Calculated properties

AlPd3 (Pm-3m) by DFT-HSE06 → formation energy -0.75 eV/atom
bcc elemental antimony, pressure: 1 GPa by HSEsol → density of states N(E) averaged over approximately E_F ± 0.2 eV 0.509 states/eV per atom, average electron speed at the Fermi level 17.09 10⁵ m/s
MnCoPd2Ni8 (P-1), (001) plane strained biaxially by +1.6% by DFT-r2SCAN → distance from Pd to its farthest first-shell neighbor 2.635 angstrom, strain along the (001) plane normal -1.057 %
Cs2AuH5 (I4mm), -1% biaxial strain in the (001) plane by DFT-HSE06 → strain along the (001) plane normal 0.899 %
YGa12 (Fm-3m) by OFR2 → formation energy 0.03 eV/atom
FeB-type hafnium monosilicide (Pnma) by MS-PBEl → formation energy -0.77 eV/atom; vs measured: formation enthalpy -34 kcal/mol (298 K, listed as formation energy)
ordered CdS0.25Se0.5Te0.25 (Amm2) by LC-ωPBE → computed E_g (direct) 5.618 eV
ScRhSnAl4 (P4/mmm), (100) plane strained biaxially by +0.5% by DFT-r2SCAN → density of states N(E) averaged over approximately E_F ± 0.2 eV 0.299 states/eV per atom, elastic strain energy 0.687 meV per atom, average in-plane stress (tensile positive) 1.166 GPa
LiZrCoSi (P42/mmc) by DFT-HSE06 → maximum site-projected spin moment 1.452 μB
LaRu2In2B (P4/mmm) by DFT-HSE06 (remark: doubtful: it includes the strain energy of another functional's geometry) → formation energy -0.51 eV/atom
Li2PbSn (F-43m) by MS0 → formation energy -0.23 eV/atom
Al4InGaP4As2 (Cm), +4.5% uniaxial strain along [001] by DFT-r2SCAN → average volume per atom 22.6 A^3/atom
Co2InAg3Au4 (Amm2) by WC (remark: not the ground state) → magnetic moment per atom 0.37 μB per atom
As2SO2 (P1), P1 order with 44% unlike pairs by SevenNet-l3i5+D3(BJ) (machine-learned potential) → formation energy -0.82 eV/atom
Ta2MoSi2C5 (P3m1), P3m1 ordering, 0% unlike pairs by DFT-r2SCAN → average volume per atom 12.3 A^3/atom
ScFeSb (P63mc) by DFT-r2SCAN → magnetic moment per atom 0.63 μB per atom
In3Al5As3Sb5 (R3m) by PET-OMat-S (machine-learned potential) → C44 22.94 GPa, ν_VRH 0.277, hardness (Vickers, empirical estimate) 3.772 GPa, polycrystalline P-wave velocity 4.212 km/s, transverse elastic wave velocity in the polycrystal 2.341 km/s, elastic Debye temperature θ_D 250.1 K
La2GeCl2 (R-3m), +1.6% biaxial strain in the (0001) plane by rev-vdW-DF2 → average volume per atom 30.8 A^3/atom
MgAg2SiTe4 (I-42m), -1.5% [110] uniaxial strain by DFT-PBEsol → average volume per atom 30.3 A^3/atom
Mo3VSe4Te4 (Pm) by DFT-PBEsol → density of states N(E) averaged over approximately E_F ± 0.4 eV 0.382 states/eV per atom
ordered Ba0.5Ca0.5NiSi (P4mm) by DFT-HSE06 → computed band-gap energy 0.00 eV
Pb2ScBiO6 (Fm-3m), with the lattice vectors of Pb2ScNbO6 by DFT-HSE06 → electron effective mass 0.33 m_e
ferrous sulfide (P-6m2), pressure: 6 GPa by DFT-PBEsol (remark: not the ground state; doubtful) → cell parameter along the c axis 2.891 angstrom
GeSi13 (Cm) by GFN1-xTB (tight binding) (remark: doubtful) → electron effective mass 0.35 m_e